According to r2SCAN+rVV10, averaged at 300 K, MgCsP (#129) has an average effective mass of holes of 1.05 mₑ. At the a calculation of effective masses (r2SCAN on HSE06's structure, without spin-orbit coupling) level, β-Mg2P2O7 (#12) shows an average effective mass of holes of 2.63 mₑ, an electron DOS mass of 0.47 mₑ, a minimum directional electron effective mass of 0.46 mₑ, a m*e along the heaviest axis of 0.51 mₑ, a splitting between the lowest and next conduction bands at the conduction band minimum of 3.46 eV and a density of states effective mass of holes mdh of 3.11 mₑ. According to PBE, averaged at 300 K, MgZnO2 (I41/amd) has an average effective mass of holes of 0.977 mₑ. At the a calculation of effective masses (r2SCAN on HSE06+D3's structure, without spin-orbit coupling) level, In3AsSe3 (P3m1) shows an average effective mass of holes of 1.07 mₑ, an electron DOS mass of 0.09 mₑ, a minimum directional electron effective mass of 0.09 mₑ, a m*e along the heaviest axis of 0.10 mₑ, a splitting between the lowest and next conduction bands at the conduction band minimum of 1.55 eV and a density of states effective mass of holes mdh of 2.66 mₑ. According to r2SCAN+D4, averaged at 300 K, LuSeBr (Pmmn) has an average effective mass of holes of 0.69 mₑ. According to r2SCAN+rVV10, averaged at 300 K, SnCaN2 (#166) has an average effective mass of holes of 0.78 mₑ. According to r2SCAN+rVV10, averaged at 300 K, HgAg2I4 (#82) has an average effective mass of holes of 0.91 mₑ. According to r2SCAN+rVV10, averaged at 300 K, GaGeSe (#164) has an average effective mass of holes of 0.42 mₑ. At the r2SCAN+rVV10, averaged at 300 K level, hexagonal K3Sb shows an average effective mass of holes of 4.24 mₑ. According to r2SCAN+U, averaged at 300 K, Ni3PbO6 (#146) has an average effective mass of holes of 3.70 mₑ. According to r2SCAN+rVV10, averaged at 300 K, In4Cd5Ag2Se12 (#4) has an average effective mass of holes of 1.31 mₑ. At the r2SCAN, averaged at 300 K level, pyrargyrite (Ag3SbS3) shows an average effective mass of holes of 0.53 mₑ. According to r2SCAN+D4, averaged at 300 K, BiS2 (#12) has an average effective mass of holes of 0.404 mₑ. According to r2SCAN, averaged at 300 K, SnSiO4 (I41/a) has an average effective mass of holes of 3.43 mₑ. According to r2SCAN, averaged at 300 K, BaSb2O4 (P21/m) has an average effective mass of holes of 1.66 mₑ. According to r2SCAN, averaged at 300 K, NaCdP (Pnma) has an average effective mass of holes of 0.69 mₑ.